Q: What does r²SCAN with a full core hole give for an O atom (neighbours Ga at 1.86 Å (which has 4 O), Ga at 2.02 Å (5 O), In at 2.24 Å (6 O), In at 2.37 Å (5 O); 3.37 Å from the defect) at an O vacancy (charge 0; the missing O was bonded to 2 Ga and 1 Zn; nearest metals Zn at 1.5 Å, Ga at 1.5 Å, Ga at 2.6 Å, In at 3.3 Å and In at 3.8 Å) in amorphous InGaZnO4 of low density (5.24 g/cm³) (1 eV broadening, energy scale calibrated to ZnO's measured peak) (remark: such values missed their lab check; a learned potential made the glass; includes a lasting rearrangement of the glass)?
A: The O K-edge onset energy (σ = 0.25 Mb) is 532.16 eV, the spectral centroid Ec of the oxygen K-edge absorption in the range 528 to 548 eV is 538.72 eV, the X-ray absorption peak energy Ep (O K edge, 1st of 3 peaks) is 533.6 eV, the photon energy of O K-edge absorption peak 2 of 3 is 537.8 eV and the oxygen K-edge NEXAFS peak position (3rd peak out of 3) is 541.1 eV.